gas-phase reaction Zr(SiH3)(OMe)3 → Zr(SiH3)(OMe)2 + OMe; PBE0-D3(BJ); d(Zr-O) to the leaving ligand in the reactant 1.909 angstrom; total Mayer-Wiberg bond order to the leaving ligand 1.03; relaxed force constant (1/compliance constant) of the scissile bond 394 N/m; q_Bader(leaving ligand) in the reactant -0.64 e; De to unrelaxed fragments 515 kJ/mol
gas-phase reaction Zr(OMe)4 → Zr(OMe)3 + OMe; PBE0-D3(BJ); d(Zr-O) to the leaving ligand in the reactant 1.926 angstrom; total Mayer-Wiberg bond order to the leaving ligand 0.95; relaxed force constant (1/compliance constant) of the scissile bond 377 N/m; q_Bader(leaving ligand) in the reactant -0.66 e; De to unrelaxed fragments 494 kJ/mol
the gas-phase reaction ZrCl3(dmae) → ZrCl3 + dmae, dmae: 2-dimethylaminoethoxo; PBE0-D3(BJ); d(Zr-O) to the leaving ligand in the reactant 1.927 angstrom; d(Zr-N) to the leaving ligand in the reactant 2.512 angstrom; total Mayer-Wiberg bond order to the leaving ligand 1.27; q_Bader(leaving ligand) in the reactant -0.52 e; De to unrelaxed fragments 613 kJ/mol
gas-phase reaction Zr(NMe2)4(OMe2) → Zr(NMe2)4 + Me2O; PBE0-D3(BJ); d(Zr-O) to the leaving ligand in the reactant 2.528 angstrom; total Mayer-Wiberg bond order to the leaving ligand 0.16; relaxed force constant (1/compliance constant) of the scissile bond 35 N/m; q_Bader(leaving ligand) in the reactant 0.00 e; De to unrelaxed fragments 70 kJ/mol
gas-phase reaction Zr(NMe2)(OMe)3 → Zr(NMe2)(OMe)2 + OMe; PBE0-D3(BJ); d(Zr-O) to the leaving ligand in the reactant 1.933 angstrom; total Mayer-Wiberg bond order to the leaving ligand 0.93; relaxed force constant (1/compliance constant) of the scissile bond 353 N/m; q_Bader(leaving ligand) in the reactant -0.67 e; De to unrelaxed fragments 492 kJ/mol
gas-phase reaction Zr(NMe2)3(OEt) → Zr(NMe2)3 + OEt; PBE0-D3(BJ); d(Zr-O) to the leaving ligand in the reactant 1.946 angstrom; total Mayer-Wiberg bond order to the leaving ligand 0.92; relaxed force constant (1/compliance constant) of the scissile bond 326 N/m; q_Bader(leaving ligand) in the reactant -0.68 e; De to unrelaxed fragments 501 kJ/mol
gas-phase reaction ZrCl3(OCH2CF3) → ZrCl3 + OCH2CF3; PBE0-D3(BJ); d(Zr-O) to the leaving ligand in the reactant 1.883 angstrom; total Mayer-Wiberg bond order to the leaving ligand 1.08; relaxed force constant (1/compliance constant) of the scissile bond 425 N/m; q_Bader(leaving ligand) in the reactant -0.60 e; De to unrelaxed fragments 504 kJ/mol
gas-phase reaction ZrCp2(OEt)2 → ZrCp2(OEt) + OEt; PBE0-D3(BJ); d(Zr-O) to the leaving ligand in the reactant 1.958 angstrom; total Mayer-Wiberg bond order to the leaving ligand 0.93; relaxed force constant (1/compliance constant) of the scissile bond 251 N/m; q_Bader(leaving ligand) in the reactant -0.66 e; De to unrelaxed fragments 443 kJ/mol
gas-phase reaction Zr(OH)(OMe)3 → Zr(OH)(OMe)2 + OMe; PBE0-D3(BJ); d(Zr-O) to the leaving ligand in the reactant 1.923 angstrom; total Mayer-Wiberg bond order to the leaving ligand 0.95; relaxed force constant (1/compliance constant) of the scissile bond 380 N/m; q_Bader(leaving ligand) in the reactant -0.66 e; De to unrelaxed fragments 494 kJ/mol
gas-phase reaction Zr(OSiMe3)4 → Zr(OSiMe3)3 + OSiMe3; PBE0-D3(BJ); d(Zr-O) to the leaving ligand in the reactant 1.940 angstrom; total Mayer-Wiberg bond order to the leaving ligand 0.93; relaxed force constant (1/compliance constant) of the scissile bond 351 N/m; q_Bader(leaving ligand) in the reactant -0.67 e; De to unrelaxed fragments 578 kJ/mol